Calculated properties

Cu4ZrS4 (001) in No. 121, 5.3 Å thick film
functional: GGA-PBEsol
ionization potential: 5.22 eV

RbBr2Cl (010) in No. 8, 7.7 Å thick film
functional: LDA
ionization potential: 5.99 eV

Ag2MnCr2S6 (010) in No. 12, 15.4 Å thick film
functional: r2SCAN+rVV10
ionization potential: 5.49 eV

CsSnS3 in P-1, (110) surface, 14.4 Å film
functional: HSE06
ionization potential: 5.85 eV

SnZnS2, In replacing Zn (In_Zn) in a sheet, substituted fraction x = 1/8
functional: r²SCAN
remark: doubtful
ionization potential: 5.18 eV

MgHg3SeTe3 in R3m, (11-20) surface, 4.5 Å film
functional: r²SCAN
ionization potential: 5.50 eV

BeZn3Se4 in I-42m, (100) surface, 13.8 Å film
functional: TASK
ionization potential: 6.31 eV

WMo2S5Te in Cm, sheet, 2 layers
functional: rVV10
remark: doubtful
ionization potential: 4.53 eV

WMo2SSe5 in No. 8, isolated sheet, 1-layer slab
functional: TASK
remark: doubtful
ionization potential: 5.52 eV

Ag2HfCl6 in No. 162, isolated sheet, 2-layer stack
functional: LDA
ionization potential: 7.07 eV

In2Sb2Se3Te3 in No. 12, isolated sheet, 2-layer stack
functional: rVV10
ionization potential: 5.32 eV

SrMg2I6 in No. 12, isolated sheet, 1-layer slab
functional: r2SCAN+D3(BJ)
ionization potential: 6.81 eV

Si2GeSn (100) in No. 10, H-capped slab of thickness 13.3 Å
functional: r2SCAN+rVV10
ionization potential: 4.28 eV

BaCaCdAs2 (100) in No. 36, 8.8 Å thick film
functional: GGA-PBEsol
ionization potential: 3.82 eV

AgZnGaTe3 (010) in No. 8, 4.3 Å thick film
functional: r²SCAN
ionization potential: 5.36 eV

W4SnS10 in No. 8, isolated sheet, 2-layer stack
functional: r2SCAN+rVV10
remark: doubtful
ionization potential: 5.67 eV

PbVAsO6 (11-20) in No. 149, 7.5 Å thick film
functional: r²SCAN
ionization potential: 7.12 eV

Cs2HgBr (001) in No. 63, 5.2 Å thick film
functional: r2SCAN+SOC
ionization potential: 1.82 eV

Hf2S3Se in Pm, sheet, 3 layers
functional: optB88-vdW
remark: doubtful
ionization potential: 6.19 eV

CdSiSb2, thin (110)-oriented layer, thickness t ≈ 9 Å (ordered-cell indices), As substitution at the outermost Sb sites
functional: HSE06
ionization potential: 5.20 eV

Th2S2SeH2, As substituting for Se in a sheet, 1 in 4
functional: HSE06
ionization potential: 7.44 eV

NaCN4H3O in No. 51, isolated sheet, 1-layer slab
functional: MS1
ionization potential: 6.55 eV

In3P2Sb (110) in No. 36, 8.4 Å thick film
functional: HISS+SOC
ionization potential: 5.66 eV

NaAlI4 (100) in No. 82, 10.7 Å thick film
functional: LDA
ionization potential: 6.63 eV